zinc-blende GaP [F-43m], (110) surface, 15.6 Å film
functional: LDA
surface energy σ: 1.01 J/m^2
measured: surface energy = 1.5 J/m² (single crystal, (110) face, indentation bend fracture)

delafossite LaCuO2 [R-3m], (11-20) surface, 5.8 Å film
functional: r²SCAN
surface energy σ: 0.88 J/m^2

SnGeSTe [Cm], (010) surface, 4.2 Å film
functional: PET-OMat-S (machine-learned potential)
surface energy σ: 0.16 J/m^2

CrLiPBr [P3m1], (11-20) slab, slab thickness = 5.3 Å
functional: GGA-PBEsol
surface energy σ: 0.76 J/m^2

PtCoGe2 [Pmn21], (100) slab, slab thickness = 7.2 Å
functional: GGA-PBE
surface energy σ: 1.45 J/m^2

Zn4CdS5 [R3m], (11-20) slab, slab thickness = 7.7 Å
functional: GGA-PBEsol
surface energy σ: 0.43 J/m^2

pyrite-type PdSe2, (010) slab, slab thickness = 12.5 Å
functional: SevenNet-l3i5 (machine-learned potential)
surface energy σ: 0.05 J/m^2

rhombohedral Bi, (0001) slab, slab thickness = 11.6 Å
functional: LDA
remark: doubtful: it includes the strain energy of another functional's geometry
surface energy σ: 0.32 J/m^2
measured: Bi (phase not stated): mean surface energy = 0.5 J/m² (513 K)

hcp Cu [P63/mmc], (11-20) surface, 3.8 Å film
functional: EAM (force field)
surface energy σ: 2.17 J/m^2
measured: Cu (Fm-3m): mean surface energy = 1.725 J/m² (crystal-vapor)

Si-II, (001) slab, slab thickness = 6.6 Å
functional: CHGNet 0.3.0 (machine-learned potential)
surface energy σ: 0.41 J/m^2
measured: Si (Fd-3m): surface energy = 1.23 J/m² ({111} implied)

CdZn2O3 [Cmc21], (100) slab, slab thickness = 10.2 Å
functional: BLYP+D3(BJ)
remark: doubtful: it includes the strain energy of another functional's geometry
surface energy σ: 1.50 J/m^2

LiBC [P63/mmc], (11-20) slab, slab thickness = 5.5 Å
functional: PET-OMAD-S (machine-learned potential)
surface energy σ: 2.94 J/m^2

MoWSi4 [C2/m], (100) slab, slab thickness = 11.8 Å
functional: optB88-vdW
remark: doubtful: it includes the strain energy of another functional's geometry
surface energy σ: 2.44 J/m^2

InPd2Lu2 [P4/mbm], (100) slab, slab thickness = 11.3 Å
functional: PET-OMat-S (machine-learned potential)
surface energy σ: 1.17 J/m^2

TiNbGe2Si2 [C2], (100) surface, 8.5 Å film
functional: GGA-PBEsol
surface energy σ: 1.92 J/m^2

rutile GeO2 [P42/mnm], (001) surface, 4.4 Å film
functional: PBE+D3(BJ)
remark: doubtful: it includes the strain energy of another functional's geometry
surface energy σ: 2.49 J/m^2